DFT results

amorphous-phase Ga2O3, O atom (bonded to 3 Ga; 3.84 Å from the defect) at interstitial H (charge -1; as H on metal; nearest metals Ga at 1.5 Å, Ga at 2.5 Å, Ga at 2.8 Å, Ga at 3.0 Å and Ga at 3.2 Å) by LAK on r²SCAN geometries (remark: such values missed their lab check; a learned potential made the glass; usually not the lowest form at this charge; includes a lasting rearrangement of the glass) -> nuclear quadrupole coupling constant C_Q of ¹⁷O 5.46 MHz
amorphous In-Ga oxide (In:Ga = 2:1), O atom (bonded to 2 In and 1 Ga; to 2 In and 2 Ga without the defect; 2.08 Å from the defect) at an O vacancy with one H 2.6 Å away (charge -1; as H on metal; the missing O was bonded to 2 In and 1 Ga; the metals nearest to the vacant site are In at 1.4 Å, In at 1.9 Å, Ga at 2.2 Å, In at 3.4 Å and In at 3.4 Å) by LAK on r²SCAN geometries (remark: such values missed their lab check; a learned potential made the glass; metals trap two of the electrons, and in HSE06 such forms are almost never as stable as charge +1) -> nuclear quadrupole coupling constant C_Q of ¹⁷O 4.25 MHz
amorphous indium-zinc oxide (5:1 In:Zn), O atom (bonded to 3 In and 1 Zn; 4.00 Å from the defect) at an O vacancy holding one H (charge -1; as H on metal; the missing O was bonded to 4 In; nearest metals In at 1.9 Å, In at 2.0 Å, In at 2.3 Å, In at 2.9 Å and Zn at 3.7 Å) by LAK on r²SCAN geometries (remark: such values missed their lab check; a learned potential made the glass; it may ionize in a larger cell; metals trap two of the electrons, and in HSE06 such forms are almost never as stable as charge +1; the sign means little, as η is near 1) -> nuclear quadrupole coupling constant C_Q of ¹⁷O -1.62 MHz
amorphous mixed oxide of indium, gallium and zinc in the atomic proportions 2:3:1, O atom (bonded to 1 In and 2 Ga; 3.82 Å from the defect) at interstitial H (charge -1; as H on metal; nearest metals Ga at 1.9 Å, Ga at 2.0 Å, In at 2.0 Å, Zn at 2.6 Å and In at 3.3 Å) by LAK on r²SCAN geometries (remark: such values missed their lab check; a learned potential made the glass; usually not the lowest form at this charge) -> nuclear quadrupole coupling constant C_Q of ¹⁷O 3.66 MHz
amorphous indium-gallium oxide (1:5 In:Ga), O atom (bonded to 3 Ga; 3.00 Å from the defect) at an O vacancy holding two H (charge 0; as two H on metals; the missing O was bonded to 1 In and 2 Ga; nearest metals Ga at 2.0 Å, In at 2.0 Å, Ga at 2.4 Å, Ga at 3.0 Å and Ga at 3.2 Å) by LAK on r²SCAN geometries (remark: such values missed their lab check; a learned potential made the glass) -> nuclear quadrupole coupling constant C_Q of ¹⁷O 5.19 MHz
amorphous indium-zinc oxide (1:1 In:Zn), O atom (bonded to 2 In and 2 Zn at 1.98 to 2.20 Å), defect-free, quenched sample 6 by LAK on r²SCAN geometries (remark: such values missed their lab check; a learned potential made the glass) -> nuclear quadrupole coupling constant C_Q of ¹⁷O 3.55 MHz
amorphous gallium-zinc oxide (1:2 Ga:Zn), O atom (bonded to 1 Ga and 3 Zn; 3.54 Å from the defect) at an O vacancy holding one H (charge -1; as H on metal; the missing O was bonded to 1 Ga and 3 Zn; nearest metals Zn at 1.8 Å, Zn at 1.9 Å, Zn at 1.9 Å, Ga at 2.3 Å and Zn at 3.2 Å) by r²SCAN (remark: such values missed their lab check; a learned potential made the glass; metals trap two of the electrons, and in HSE06 such forms are almost never as stable as charge +1) -> nuclear quadrupole coupling constant C_Q of ¹⁷O -2.33 MHz, EFG asymmetry parameter η 0.71
amorphous indium-zinc oxide (1:2 In:Zn), O atom (bonded to 2 In and 1 Zn; to 3 In and 1 Zn without the defect; 3.14 Å from the defect) at an O vacancy holding one H (charge -1; as H on metal; the missing O was bonded to 3 Zn; nearest metals Zn at 1.7 Å, Zn at 1.7 Å, Zn at 2.8 Å, Zn at 3.1 Å and In at 3.1 Å) by HSE06 on r²SCAN geometries (remark: such values missed their lab check; a learned potential made the glass; it may ionize in a larger cell; metals trap two of the electrons, and in HSE06 such forms are almost never as stable as charge +1; includes a lasting rearrangement of the glass) -> nuclear quadrupole coupling constant C_Q of ¹⁷O 4.53 MHz
amorphous gallium-zinc oxide (2:1 Ga:Zn), O atom (bonded to 2 Ga and 1 Zn; 3.71 Å from the defect) at interstitial H (charge -1; as a hydroxyl; nearest metals Zn at 2.3 Å, Ga at 2.4 Å, Ga at 2.5 Å, Zn at 2.6 Å and Ga at 3.3 Å) by HSE06 on r²SCAN geometries (remark: such values missed their lab check; a learned potential made the glass; it may ionize in a larger cell; metals trap two of the electrons) -> nuclear quadrupole coupling constant C_Q of ¹⁷O 4.12 MHz
amorphous In-Ga-Zn oxide (In:Ga:Zn = 10:1:1), O atom (bonded to 2 In, 1 Ga and 1 Zn; 3.17 Å from the defect) at interstitial H (charge +1; as a hydroxyl; nearest metals Zn at 2.5 Å, In at 2.8 Å, In at 2.9 Å, In at 3.0 Å and In at 3.0 Å) by LAK on r²SCAN geometries (remark: such values missed their lab check; a learned potential made the glass; the structure isn't a minimum in HSE06; includes a lasting rearrangement of the glass) -> nuclear quadrupole coupling constant C_Q of ¹⁷O 2.59 MHz
amorphous indium-zinc oxide (2:1 In:Zn), O atom (neighbours In at 2.04 Å (which has 5 O), In at 2.10 Å (5 O), In at 2.20 Å (5 O); 2.56 Å from the defect) at an O vacancy holding one H (charge +1; as H on metal; the missing O was bonded to 3 In and 1 Zn; nearest metals In at 2.3 Å, In at 2.4 Å, In at 2.4 Å, Zn at 2.7 Å and In at 2.9 Å) by r²SCAN (remark: such values missed their lab check; a learned potential made the glass; the structure isn't a minimum in HSE06; includes a lasting rearrangement of the glass) -> nuclear quadrupole coupling constant C_Q of ¹⁷O 3.99 MHz, EFG asymmetry parameter η 0.33
amorphous mixed oxide of indium, gallium and zinc in the atomic proportions 4:1:1, O atom (bonded to 3 In and 1 Zn; 3.42 Å from the defect) at an O vacancy with one H 2.6 Å away (charge -1; as H on metal; the missing O was bonded to 3 In and 1 Zn; the metals nearest to the vacant site are Ga at 1.7 Å, In at 1.7 Å, In at 2.5 Å, In at 2.9 Å and Zn at 3.2 Å) by LAK on r²SCAN geometries (remark: such values missed their lab check; a learned potential made the glass; metals trap two of the electrons, and in HSE06 such forms are almost never as stable as charge +1) -> nuclear quadrupole coupling constant C_Q of ¹⁷O 2.03 MHz
amorphous Ga-Zn oxide (Ga:Zn = 1:5), O atom (bonded to 1 Ga and 3 Zn; 2.85 Å from the defect) at an O vacancy holding one H (charge +1; as H on metal; the missing O was bonded to 1 Ga and 3 Zn; nearest metals Ga at 1.7 Å, Zn at 2.0 Å, Zn at 2.3 Å, Zn at 2.4 Å and Zn at 3.4 Å) by HSE06 on r²SCAN geometries (remark: such values missed their lab check; a learned potential made the glass) -> nuclear quadrupole coupling constant C_Q of ¹⁷O 3.34 MHz
amorphous In-Ga-Zn oxide (In:Ga:Zn = 3:2:1), O atom (bonded to 2 In and 1 Ga; 2.89 Å from the defect) at an O vacancy holding one H (charge -1; as H on metal; the missing O was bonded to 2 In and 2 Ga; nearest metals Ga at 1.6 Å, In at 2.1 Å, Ga at 2.2 Å, In at 2.8 Å and Zn at 3.4 Å) by LAK on r²SCAN geometries (remark: such values missed their lab check; a learned potential made the glass; it may ionize in a larger cell; metals trap two of the electrons, and in HSE06 such forms are almost never as stable as charge +1) -> nuclear quadrupole coupling constant C_Q of ¹⁷O 4.15 MHz
amorphous indium-zinc oxide (1:5 In:Zn), O atom (bonded to 1 In and 4 Zn; 2.87 Å from the defect) at interstitial H (charge +1; as a hydroxyl; nearest metals Zn at 2.2 Å, Zn at 2.3 Å, Zn at 2.5 Å, Zn at 2.8 Å and Zn at 2.9 Å) by HSE06 on r²SCAN geometries (remark: such values missed their lab check; a learned potential made the glass) -> nuclear quadrupole coupling constant C_Q of ¹⁷O -2.56 MHz
amorphous mixed oxide of indium, gallium and zinc in the atomic proportions 2:1:2, O atom (bonded to 3 In and 1 Zn at 2.10 to 2.22 Å), defect-free, quenched sample 5 by LAK on r²SCAN geometries (remark: such values missed their lab check; a learned potential made the glass) -> nuclear quadrupole coupling constant C_Q of ¹⁷O -2.35 MHz
amorphous mixed oxide of indium, gallium and zinc in the atomic proportions 3:1:2, O atom (bonded to 1 In, 1 Ga and 1 Zn; 2.18 Å from the defect) at interstitial H (charge +1; as a hydroxyl; nearest metals Zn at 2.3 Å, Zn at 2.5 Å, Zn at 2.8 Å, Ga at 3.1 Å and Zn at 3.1 Å) by r²SCAN (remark: such values missed their lab check; a learned potential made the glass) -> nuclear quadrupole coupling constant C_Q of ¹⁷O 4.33 MHz, EFG asymmetry parameter η 0.39
amorphous indium-zinc oxide (1:3 In:Zn), O atom (bonded to 1 In and 3 Zn; 3.54 Å from the defect) at an O vacancy holding two H (charge 0; as two H on metals; the missing O was bonded to 1 In and 3 Zn; nearest metals In at 2.0 Å, Zn at 2.1 Å, Zn at 2.1 Å, Zn at 2.3 Å and In at 3.3 Å) by HSE06 on r²SCAN geometries (remark: such values missed their lab check; a learned potential made the glass) -> nuclear quadrupole coupling constant C_Q of ¹⁷O 2.65 MHz
amorphous gallium-zinc oxide (5:1 Ga:Zn), O atom (bonded to 2 Ga and 1 Zn at 1.82 to 2.05 Å), defect-free, quenched sample 8 by LAK on r²SCAN geometries (remark: such values missed their lab check; a learned potential made the glass; the sign means little, as η is near 1) -> nuclear quadrupole coupling constant C_Q of ¹⁷O -4.61 MHz
amorphous In-Ga-Zn oxide (In:Ga:Zn = 1:3:6), O atom (bonded to 1 In, 1 Ga and 1 Zn; 3.93 Å from the defect) at interstitial H (charge -1; as H on metal; nearest metals In at 1.8 Å, Zn at 1.9 Å, Zn at 2.5 Å, Zn at 3.0 Å and Zn at 3.0 Å) by LAK on r²SCAN geometries (remark: such values missed their lab check; a learned potential made the glass; usually not the lowest form at this charge) -> nuclear quadrupole coupling constant C_Q of ¹⁷O 3.49 MHz
amorphous In2O3, O atom (bonded to 4 In at 2.13 to 2.20 Å), defect-free, quenched sample 7 by r²SCAN with semicore states (remark: such values missed their lab check; a learned potential made the glass) -> nuclear quadrupole coupling constant C_Q of ¹⁷O -1.13 MHz
amorphous mixed oxide of indium, gallium and zinc in the atomic proportions 1:3:2, O atom (bonded to 1 In, 1 Ga and 1 Zn; to 1 In, 1 Ga and 2 Zn without the defect; 3.40 Å from the defect) at interstitial H (charge -1; as a hydroxyl; nearest metals Ga at 2.5 Å, Zn at 2.5 Å, Zn at 2.6 Å, Ga at 2.7 Å and In at 2.9 Å) by LAK on r²SCAN geometries (remark: such values missed their lab check; a learned potential made the glass; metals trap two of the electrons, and in HSE06 such forms are almost never as stable as charge +1; includes a lasting rearrangement of the glass) -> nuclear quadrupole coupling constant C_Q of ¹⁷O -4.16 MHz
amorphous mixed oxide of indium, gallium and zinc in the atomic proportions 1:1:4, O atom (bonded to 4 Zn; 3.09 Å from the defect) at interstitial H (charge -1; as H on metal; nearest metals Zn at 1.9 Å, In at 1.9 Å, Zn at 2.2 Å, Zn at 2.5 Å and Zn at 3.2 Å) by LAK on r²SCAN geometries (remark: such values missed their lab check; a learned potential made the glass; usually not the lowest form at this charge; includes a lasting rearrangement of the glass) -> nuclear quadrupole coupling constant C_Q of ¹⁷O -2.69 MHz
amorphous mixed oxide of indium, gallium and zinc in the atomic proportions 1:4:1, O atom (bonded to 3 Ga at 1.83 to 2.10 Å), defect-free, quenched sample 4 by LAK on r²SCAN geometries (remark: such values missed their lab check; a learned potential made the glass) -> nuclear quadrupole coupling constant C_Q of ¹⁷O 5.16 MHz
amorphous gallium-zinc oxide (1:1 Ga:Zn), O atom (bonded to 3 Ga; 3.62 Å from the defect) at an O vacancy (charge +2; the missing O was bonded to 3 Ga; nearest metals Ga at 1.8 Å, Ga at 1.8 Å, Ga at 2.3 Å, Zn at 3.3 Å and Zn at 3.4 Å) by LAK on r²SCAN geometries (remark: such values missed their lab check; a learned potential made the glass; includes a lasting rearrangement of the glass) -> nuclear quadrupole coupling constant C_Q of ¹⁷O 5.47 MHz
amorphous indium-gallium oxide (1:2 In:Ga), O atom (bonded to 2 In and 1 Ga at 1.95 to 2.23 Å), defect-free, quenched sample 5 by r²SCAN with semicore states (remark: such values missed their lab check; a learned potential made the glass) -> nuclear quadrupole coupling constant C_Q of ¹⁷O 3.82 MHz
amorphous mixed oxide of indium, gallium and zinc in the atomic proportions 2:1:3, O atom (bonded to 2 In and 1 Zn; 3.08 Å from the defect) at an O vacancy (charge 0; the missing O was bonded to 2 In and 1 Zn; nearest metals In at 1.7 Å, In at 2.2 Å, Zn at 2.4 Å, In at 3.0 Å and In at 3.1 Å) by r²SCAN (remark: such values missed their lab check; a learned potential made the glass) -> nuclear quadrupole coupling constant C_Q of ¹⁷O 3.76 MHz, EFG asymmetry parameter η 0.70
amorphous mixed oxide of indium, gallium and zinc in the atomic proportions 3:1:1, O atom (bonded to 3 In; 3.86 Å from the defect) at an O vacancy (charge +2; the missing O was bonded to 2 In and 2 Zn; nearest metals Zn at 2.1 Å, In at 2.2 Å, In at 2.4 Å, Zn at 3.1 Å and In at 3.8 Å) by r²SCAN (remark: such values missed their lab check; a learned potential made the glass) -> nuclear quadrupole coupling constant C_Q of ¹⁷O 3.86 MHz, EFG asymmetry parameter η 0.38
amorphous In-Ga oxide (In:Ga = 3:1), O atom (bonded to 1 In and 2 Ga at 1.84 to 2.12 Å), defect-free, quenched sample 6 by LAK on r²SCAN geometries (remark: such values missed their lab check; a learned potential made the glass) -> nuclear quadrupole coupling constant C_Q of ¹⁷O 4.22 MHz